Na2ICl (R-3m) by r2SCAN+rVV10 → formation energy per atom -1.77 eV per atom
Bi3InS6 (R3m), neutral In vacancy, In-rich by r2SCAN meta-GGA → E_form 4.09 eV
SnIn2Se (I-42d), (001) facet by r2SCAN+rVV10 → surface formation energy 0.59 J m⁻²
hexagonal barium aluminate (P6_3) by an estimate of Ce³⁺'s light (r2SCAN+U ΔSCF and a learned potential's force constants, scaled to measurement) (remark: in a strongly distorted host) → estimated photon energy of 5d → 4f emission from trivalent cerium 3.66 eV
chalcopyrite lithium gallium telluride by r2SCAN meta-GGA → optical dielectric constant calculated with r2SCAN 6.63
GaZn2PN4 (I-4) by HSE06 hybrid DFT → formation energy per atom -0.51 eV per atom
ordered In0.5Ga0.5As0.5P0.5 (R3m), substitutional chlorine on the arsenic site by the study of a defect in HSE06 (with r2SCAN+rVV10's lattice and size correction) → E_C − E_D (HSE06) 0.03 eV
ordered Mg0.5Hg0.4375Cd0.0625SiAs2 (I-4) by r2SCANh → formation energy per atom -0.26 eV per atom
TaHfB4 (P6/mmm) by r2SCAN meta-GGA → calculated band-gap energy 0.00 eV
AlNi6Si (P4/mmm) by r2SCAN meta-GGA → volume per atom 10.7 Å^3/atom
HgPbS (P2_1/m) by r2SCAN+rVV10 → volume per atom 28.8 Å^3/atom
LaMgAg (P-62m), (0001) surface by r2SCAN meta-GGA → surface formation energy 0.93 J m⁻²
AuLi2Ge (F-43m), (111) facet by BEEF-vdW, on RPBE's structures (remark: relaxed again to a volume 8% larger than its try's) → CO adsorption energy (BEEF-vdW) -0.52 eV
3R-copper aluminum oxide by r2SCAN meta-GGA → shear modulus 88.5 GPa, elastic modulus 230 GPa
MoMg3O6 (R3), (0001) facet by r2SCAN+U → surface formation energy 0.98 J m⁻²
ordered Mg0.25Cd0.75Te (I-42m) by HSE06 hybrid DFT → calculated band-gap energy 2.01 eV
Sb24BAs7S48 (Cm) by r2SCAN+D4 → formation energy per atom -0.26 eV per atom
Be4Te3Se (P-4m2), As on Se's site by the study of a defect (r2SCAN, against HSE06's band edges) → mid-gap defect formation energy in the most favourable chemical-potential limit -0.10 eV
TaGe2 (P6222) by the RPA on formation and cohesion (on r2SCAN's orbitals) → RPA-calculated E_form -0.24 eV per atom, RPA cohesive energy 5.51 eV per atom
Ba3Au4Sb4 (C2/m) by r2SCAN+rVV10 → volume per atom 28.9 Å^3/atom
Ag2Pm3 (P4/mmm) by r2SCAN meta-GGA → B_0 52 GPa
RhCr12Ba17S36 (P1), (110) facet by r2SCAN meta-GGA → surface formation energy 0.59 J m⁻²
Sr3B6O11F2 (P2_1), (10-3) facet by r2SCAN meta-GGA → ionization potential (IP) 5.27 eV
Nb2Co3Ga (P63/mmc), (0001) surface by r2SCAN meta-GGA → E_ad of O using r²SCAN -1.081 eV